| Crystal | Symmetry | Theory | Remark | Cell volume per atom [Å³ per atom] |
|---|---|---|---|---|
| Mg2Zn3S4Se | Cm | MACE-MPA-0 (machine-learned potential) | - | 22.1 |
| Au3Al | Fmmm | GGA-PBEsol | doubtful: it relaxed to a cell whose proportions differ from the given one's by over 8% | 16.6 |
| LaZn3Al | I4mm | r²SCAN | - | 19.7 |
| YScIr | Pnma | GGA-PBEsol | - | 21.2 |
| Zn2GeTe4 | I-42m | r²SCAN | - | 31.0 |
| RbSrSb | P4/nmm | optB88-vdW | - | 45.9 |
| CdZnS2 | I-42d | HSE | - | 22.5 |
| La2Cu2Al3Ga3 | C2 | r2SCAN+D3(BJ)-ATM+SOC | - | 19.0 |
| La4Hf3 | I4/mmm | MS0 | - | 28.8 |
| KGaTe2 | I-42d | PBEsol+D3(BJ) | doubtful: it relaxed to a cell whose proportions differ from the given one's by over 8% | 32.5 |
| VRu3Si2 | P4/mmm | GGA-PBEsol | - | 12.6 |
| Mn2PtCu | F222 | r²SCAN | not the ground state | 14.2 |
| FePtNi4 | P2/m | HSE | - | 12.1 |
| BaSrCa6Se8 | Imm2 | HSE | - | 28.3 |
| YbCuSb2 | P4/nmm | MACE-MPA-0 (machine-learned potential) | - | 23.6 |
| HgZn2Se2Te | P3m1 | r2SCAN+rVV10 | - | 26.3 |